1. Nb1 Pd3 Ti4 (space group P4/mmm): DFT-r2SCAN (remark: metallic, and in good metals electrons carry most of the heat) Pugh's ductility index (B/G) 3.82, v_l 5.10 km s⁻¹, transverse sound velocity 2.25 km s⁻¹, average acoustic velocity 2.54 km s⁻¹, Debye temperature θ_D 299 K, minimal lattice thermal conductivity (k_min) 0.84 W m⁻¹ K⁻¹